Simulation summary

## alpha-Al2O3, Ta_i, net magnetization 2 μB (q = -1), 1 μB (q = -2), metastable geometry for q = -1
HISS results
remark: one charge is never the lowest (negative U); such values missed their lab check
reorganisation energy λ for q = -1, starting at the q = -2 equilibrium geometry: 1.27 eV
Huang–Rhys factor S for relaxation in charge state -1 from the geometry of charge state -2: 24
ħΩ (charge -1, -1/-2 configuration coordinate): 42 meV
reorganisation energy λ for q = -2, starting at the q = -1 equilibrium geometry: 1.24 eV
Huang–Rhys factor S for relaxation in charge state -2 from the geometry of charge state -1: 24
ħΩ (charge -2, -1/-2 configuration coordinate): 41 meV

## non-crystalline GeS2, one NH3 molecule, at one supercell's bottleneck, with a closest H–S contact of 2.41 Å and its centre 2.59 Å from the nearest atom of the empty host
r²SCAN+rVV10 results
remark: not checked against measurements; a learned potential made the glass; one of the path's saddles is unconfirmed, so the barrier may be too low; a lower path may be missing
permeation energy barrier ΔE_perm (top of the easiest pathway through the glass, with the free gas as zero): 0.07 eV
activation energy for diffusion, from the most stable site to the top of the easiest path through the glass: 1.02 eV
zero-point energy correction to the permeation barrier: 0.07 eV

## S-decorated V_O near the interface between Al2O3 and GaN(0001), 0.8 Å into amorphous Al2O3 from interface 1 (Ga face, (0001), of GaN)
hybrid DFT (HSE06) results
remark: one site in one model
net spin moment, q = +1: 1 μ_B
minimum bond length at the S atom (S–Ga bond), charge state +1: 2.234 Å
IAO charge of the S atom, charge state +1: -0.04 e
largest Hirshfeld atomic magnetic moment, on S, in charge state +1: 0.57 μ_B

## layered hexagonal phase of AlN containing zinc at 12.5% and germanium at 12.5% of the cation sites, constrained to stay flat, no applied stress, one SQS realization with cell contents Al36Zn6Ge6N48
HSE06 on r²SCAN+rVV10 geometries results
remark: not checked against measurements
energy difference from the wurtzite phase, E − E_wurtzite: 296.2 meV per formula unit